{"compound": "Ca2YRuO6", "space_group": "P21/c", "method": "r²SCAN shifted to the HSE06 gap", "refractive index at 589 nm (at 50° from a)": 2.31, "refractive index at 589 nm (at 26° from c)": 2.34, "refractive index at 589 nm (at 23° from b)": 2.39}
{"compound": "K2Pd3S4", "space_group": "Fddd", "method": "r²SCAN shifted to the HSE06 gap", "refractive index at 589 nm (along a)": 2.87, "refractive index at 589 nm (along b)": 2.85, "refractive index at 589 nm (along c)": 3.22}
{"compound": "Zr2Br3Cl3", "space_group": "P-62m", "method": "r²SCAN+rVV10 shifted to the HSE06 gap", "refractive index at 589 nm (across c)": 2.01, "refractive index at 589 nm (along c)": 0.81}
{"compound": "Na2LaBiSe4", "space_group": "P2/m", "method": "r²SCAN shifted to the HSE06 gap + SOC", "refractive index at 589 nm (at 9° from c)": 3.19, "refractive index at 589 nm (nearly perpendicular to the bc plane)": 3.52, "refractive index at 589 nm (along b)": 3.77}
{"compound": "CsTe4", "space_group": "P21/c", "method": "r²SCAN+rVV10 shifted to the HSE06 gap", "refractive index at 589 nm (along b)": 3.22, "refractive index at 589 nm (at 25° from a)": 3.78, "refractive index at 589 nm (at 29° from c)": 5.22}
{"compound": "Al2S2BrCl", "space_group": "Cm", "method": "r²SCAN+rVV10 shifted to the HSE06 gap", "refractive index at 589 nm (at 56° from c)": 1.92, "refractive index at 589 nm (along b)": 1.98, "refractive index at 589 nm (at 29° from a)": 2.01}
{"compound": "K3Pm2BiSe6", "space_group": "C2/m", "method": "r²SCAN+rVV10 shifted to the HSE06 gap", "refractive index at 589 nm (perpendicular to the ab plane)": 2.50, "refractive index at 589 nm (along b)": 2.76, "refractive index at 589 nm (along a)": 2.76}
{"compound": "SrGaSbO5", "space_group": "C2/c", "method": "r²SCAN shifted to the HSE06 gap", "refractive index at 589 nm (at 28° from c)": 1.83, "refractive index at 589 nm (at 52° from a)": 1.84, "refractive index at 589 nm (along b)": 1.86}